DFT results

Q: What does r2SCAN give for Si substituting for Sb in YSbS3 in P21/m (1 in 6)?
A: The lattice parameter a is 7.528 angstrom, the b is 3.990 angstrom, the cell parameter along the c axis is 7.702 angstrom, the avg. dopant–NN distance (3 neighbors) is 2.181 angstrom and the relative change in volume per atom is -1.051 %.

Task: estimate the HSE06+D3 result for PbMn2I6 in C2/m.
Answer: lattice parameter a 18.67 angstrom, b 4.270 angstrom, cell parameter along the c axis 8.894 angstrom, ρ 5.188 g/cc, avg. NN distance rNN 2.951 angstrom and lattice parameter β (conventional cell) 103.1 °

Task: estimate the r2SCAN+D3(BJ) result for S-site N (site 2 of 5) in triclinic TaHf2S5Te in P1 (1 in 20) (remark: doubtful: the cells may differ in a second way, such as a distortion that only some of them made, so their differences needn't come from the stated change).
Answer: lattice parameter a 3.574 angstrom, b 6.209 angstrom, cell parameter along the c axis 9.538 angstrom and relative change in volume per atom 0.775 %

Task: estimate the r2SCAN result for As substituting for Si (site 13 of 13) in Ge2Si13C in Cm (1 in 39).
Answer: lattice parameter a 16.38 angstrom, b 3.797 angstrom, cell parameter along the c axis 12.51 angstrom, avg. dopant–NN distance (4 neighbors) 2.453 angstrom and relative change in volume per atom 0.140 %

Task: estimate the r2SCAN result for Y-site Sb in cubic YB6 in Pm-3m (1 in 8).
Answer: lattice parameter a 4.104 angstrom, avg. dopant–NN distance (24 neighbors) 3.026 angstrom and relative change in volume per atom 1.078 %

Task: estimate the r2SCAN result for Sn-site Bi in rhombohedral Sn3Pt2 in R-3c (1 in 18).
Answer: lattice parameter a 6.851 angstrom, cell parameter along the c axis 17.05 angstrom, avg. dopant–NN distance (4 neighbors) 2.795 angstrom and relative change in volume per atom 0.651 %

Q: What does HSE06 give for trigonal IrCdRbCl6 in P312?
A: The lattice parameter a is 6.571 angstrom, the cell parameter along the c axis is 7.300 angstrom, the ρ is 3.667 g/cc, the avg. NN distance rNN is 2.490 angstrom and the minimum distance between any two atoms is 2.348 angstrom.

Q: What does r2SCAN give for Ba-site Na in rhombohedral RuLaBa2O6 in R-3 (1 in 6) (remark: not the ground state)?
A: The lattice parameter a is 6.060 angstrom, the cell parameter along the c axis is 14.56 angstrom and the relative change in volume per atom is -1.633 %.